First-principles data

## GeTeSe (P1)
r²SCAN+rVV10 results
elastic stiffness constant C44: 3.7 GPa
elastic stiffness constant C55: 6.3 GPa
elastic stiffness constant C66: 9.8 GPa
elastic stiffness constant C14: 3.6 GPa
elastic stiffness constant C15: 0.7 GPa
elastic stiffness constant C16: -0.4 GPa

## C10H10Cl2N6O2Zn (P21/m)
r²SCAN+rVV10 results
absolute value of eQV_zz/h at the oxygen nucleus: 8.51 MHz
highest ν_NQR(O): 2.46 MHz

## K3LiU3S8 (R-3m)
r²SCAN+rVV10 results
U spin moment magnitude (with SOC): 1.77 Bohr magnetons
net spin magnetisation including spin-orbit coupling: 5.67 μB per formula unit

## CuZnSb (F-43m)
r2SCAN results
dip position in the reflection spectrum: 400 nm
R_min at the reflectivity dip: 66 %

## PbCoPuO6 (P-31c)
r²SCAN+U results
enthalpy of formation: -1.72 eV/atom

## La2Au5Al8Si2 (Cmmm)
r2SCAN results
dip position in the reflection spectrum: 500 nm
R_min at the reflectivity dip: 39 %

## TaNb5Ru6 (Immm)
r2SCAN results
Re(ε) at 633 nm: 10
absorptive part ε_2 of the complex permittivity for 633 nm light: 34

## C12H10Br3N2Sb (P-1)
r²SCAN+rVV10 results
elastic stiffness constant C44: 3.1 GPa
elastic stiffness constant C55: 2.1 GPa
elastic stiffness constant C66: 31.9 GPa
elastic stiffness constant C14: -1.4 GPa
elastic stiffness constant C15: -1.2 GPa
elastic stiffness constant C16: 33.3 GPa

## SrCaAs2 (P-62m)
r²SCAN+rVV10 results
absolute value of eQV_zz/h at the calcium nucleus: 0.928 MHz
highest ν_NQR(Ca): 0.199 MHz

## CaCu4Au8 (I4/mmm)
r2SCAN results
mean Bader atomic volume of calcium: 13.0 Å3
mean Bader atomic volume of copper: 11.4 Å3
mean Bader atomic volume of gold: 19.8 Å3

## Au5In (Cmmm)
r2SCAN results
cell volume per atom: 18.1 Å^3/atom

## YZrPb (P4/nmm)
r2SCAN results
Zr spin moment magnitude (with SOC): 0.25 Bohr magnetons

## Ir2Cu3 (R-3m)
r2SCAN results
shortest Cu–Cu distance: 2.50 Å
minimum iridium–copper bond distance d_min: 2.63 Å

## Au8GeSb2 (C2/m)
r2SCAN results
5d-projected local density of states at the Fermi level per eV per gold atom: 0.086
4s-projected local density of states at the Fermi level per eV per germanium atom: 0.087
4p-projected local density of states at the Fermi level per eV per germanium atom: 0.41
5s-projected local density of states at the Fermi level per eV per antimony atom: 0.037
5p-projected local density of states at the Fermi level per eV per antimony atom: 0.44

## Hf2Sb2S7 (Imm2)
r²SCAN+rVV10 shifted to the HSE06 gap results
refractive index along the a axis at 589 nm: 3.15
b-axis refractive index at 589 nm: 3.90
RI at 589 nm (along c): 2.90

## K2MnSnBr6 (R-3)
r²SCAN+U+rVV10 results
enthalpy of formation: -1.40 eV/atom